First-principles data

HSE06 run on orthorhombic barium aluminum oxide (BaAl2O4) (Ama2) finished: heat of formation = -3.17 eV/atom [measured: BaAl2O4 (hexagonal, P63): formation enthalpy = -2324.2 kJ/mol (298 K)]
r²SCAN run on tetragonal Au6Pd intermetallic (P4/mmm) finished: heat of formation = -0.01 eV/atom
r2SCAN+rVV10 run on tetragonal nickel indium phosphide (Ni5InP) (P4/mmm) finished: heat of formation = -0.34 eV/atom
MACE-MPA-0 (machine-learned potential) run on orthorhombic bismuth gallium aluminum arsenide (BiGaAlAs3) (C2221) finished: heat of formation = -0.14 eV/atom
r2SCAN+SOC run on monoclinic barium calcium strontium fluoride (Ba2CaSr3F6) (C2/m) finished: heat of formation = -3.06 eV/atom
LDA run on rhombohedral lanthanum copper arsenide (LaCuAs2) (R-3m) (remark: doubtful: it includes the strain energy of another functional's geometry) finished: heat of formation = -0.57 eV/atom
HSE06 run on trigonal strontium lanthanum copper antimonide (SrLaCu2Sb2) (P-3m1) (remark: doubtful: it includes the strain energy of another functional's geometry) finished: heat of formation = -0.90 eV/atom
RPA@r2SCAN run on Ca2IrGaN (P4/mmm) finished: heat of formation = -0.48 eV/atom